amorphous Si3N4 with 4.3×10¹⁴ cm⁻² NH2 and 4.3×10¹⁴ cm⁻² NH, bis(cyclopentadienyl)cobalt adsorbed, in-plane cell area 1.16 nm²
functional: optB88-vdW//r²SCAN+rVV10
remark: not checked against measurements; one patch of a glass that a learned potential made; the slab has a lower form
molecular adsorption energy (negative if bound): -0.83 eV

OH-terminated amorphous SiO2 (4.1 OH nm⁻²), TiCl4 adsorbed on a full inhibitor layer of acetic acid (bound by AcOH + OH* → C2H3O2* + H2O; 3.4 per nm²), less one molecule per cell,, in-plane cell area 1.45 nm²
functional: r²SCAN+rVV10
remark: not checked against measurements; one patch of a glass that a learned potential made; the slab has a lower form
molecular adsorption energy (negative if bound): -0.86 eV